DFT results

Compound & Symmetry & System & Theory & Result \\
\hline
HfSiC2 & P3m1 & - & PET-OMat-S (machine-learned potential) & volume 13.3 Å³/atom \\
Bi1 Pd1 Pt1 Sb1 & P3m1 & +5.4% shear strain between [11-20] and [0001] & MS2 & calculated band gap 0.00 eV \\